At the PET-OMAD-S (machine-learned potential) level, the (110) surface of ThSi2-type YSi2 in I41/amd (film thickness 5.5 Å) shows a surface energy of 0.90 J/m^2.

According to DFT (r2SCAN), the (100) surface of Bi3Sb2Te2 in C2/m (film thickness 21.6 Å) has a surface energy of 0.17 J/m^2.

According to DFT (r2SCAN), chlorine replacing selenium (Cl_Se) (site 1 of 3) in lanthanum bismuth selenide La6BiSe5 in C2/m (1 out of 15) has a substitutional energy of 0.91 eV.

At the DFT (r2SCAN) level, the (100) surface of cesium uranium oxide Cs2UO4 in I4/mmm (film thickness 10.9 Å) shows a calculated bandgap of 1.23 eV.